Computed values

one He atom on free-standing monolayer 1H-MoS2 with one Mo vacancy; transition-state theory on rev-vdW-DF2 on r²SCAN+rVV10 geometries (remark: not checked against measurements; rough, by a factor of ten or more; no tunnelling); log10 of the rate of crossing the barrier through the sheet in s⁻¹ (per opening, from the gas at 1 bar, 25 °C) -17.1; log10 of the rate of crossing the barrier through the sheet in s⁻¹ (per opening, from the gas at 1 bar, 400 °C) -3.8
one Ne atom on free-standing pristine monolayer 1T-HfS2; transition-state theory on HSE06-D3(BJ) on r²SCAN+rVV10 geometries (remark: not checked against measurements; bonds of the sheet break open; may not be converged; rough, by a factor of ten or more; no tunnelling); log10 of the rate of crossing the barrier through the sheet in s⁻¹ (per opening, from the gas at 1 bar, 25 °C) -68.8; log10 of the rate of crossing the barrier through the sheet in s⁻¹ (per opening, from the gas at 1 bar, 400 °C) -27.0